Task: estimate the r²SCAN with semicore states result for an O atom (bonded to 2 In and 1 Ga at 1.90 to 2.18 Å) in InGaZnO4 (amorphous, low density, 5.53 g/cm³) (quenched sample no. 6, free of defects) (remark: such values missed their lab check; a learned potential made the glass).
Answer: C_Q(¹⁷O) 5.63 MHz